Simulation summary

Q: What does HSE06 hybrid DFT give for a neutral Pt vacancy in MoRhPt in I4mm (27-atom cell, from the pure elements) (remark: doubtful: it includes the strain energy of another functional's geometry)?
A: The formation energy E_f is 3.02 eV.

Q: What does r2SCAN meta-GGA give for a neutral Rb interstitial in Rb2OsF2Cl4 in C2/m (36-atom cell, from the pure elements)?
A: The formation energy E_f is -0.85 eV.

Task: estimate the vdW-DF3-opt2 result for V_Na^× in RbNa2Au3Bi2 in R-3m (32-atom cell, chemical potentials of the pure elements) (remark: doubtful).
Answer: formation energy E_f 1.09 eV

Q: What does r2SCAN meta-GGA give for a neutral Ni vacancy (site 1 of 5) in MnFeNi14 in P4/mmm (32-atom cell, from the pure elements) (remark: doubtful: it includes the strain energy of another functional's geometry)?
A: The formation energy E_f is 1.40 eV.

Q: What does AM05 give for Mg_Cu^× in Mg4IrCu in P4/mmm (24-atom cell, chemical potentials of the pure elements) (remark: doubtful: it includes the strain energy of another functional's geometry)?
A: The formation energy E_f is 0.56 eV.

Q: What does mBEEF give for a neutral Hf-on-Ru antisite in Hf2RuGe2 in P4/mbm (30-atom cell, from the pure elements) (remark: doubtful: it includes the strain energy of another functional's geometry)?
A: The formation energy E_f is 1.83 eV.

Q: What does PBEsol+D3(BJ) give for a neutral P vacancy (site 3 of 8) in In2GaAlP4 in Pm (32-atom cell, from the pure elements) (remark: doubtful: it includes the strain energy of another functional's geometry)?
A: The formation energy E_f is 3.74 eV.

Task: estimate the mBEEF result for V_Cs^× (site 1 of 2) in Cs2BaThS4 in P2/m (32-atom cell, chemical potentials of the pure elements) (remark: doubtful: it includes the strain energy of another functional's geometry).
Answer: formation energy E_f 3.25 eV

Task: estimate the vdW-DF3-opt1 result for V_Pd^× (next to 8 Pd and 4 Ta) in TaPd6Bi in P4/mmm (32-atom cell, chemical potentials of the pure elements) (remark: doubtful: it includes the strain energy of another functional's geometry).
Answer: formation energy E_f 1.99 eV

Task: estimate the SevenNet-0+D3(BJ) (machine-learned potential) result for a neutral Al vacancy (site 3 of 5) in Ga3Al5PAs7 in Pm (32-atom cell, from the pure elements).
Answer: formation energy E_f 2.61 eV

Task: estimate the GGA-PBEsol result for V_Ga^× (next to 8 Ga and 4 Sc) in Sc2CoNiGa10 in P4/mmm (28-atom cell, chemical potentials of the pure elements).
Answer: formation energy E_f 1.20 eV

Q: What does DFT-LDA give for V_F^× (2-fold site) in TlAlF4 in C2/c (24-atom cell, chemical potentials of the pure elements) (remark: doubtful: it includes the strain energy of another functional's geometry)?
A: The formation energy E_f is 7.00 eV.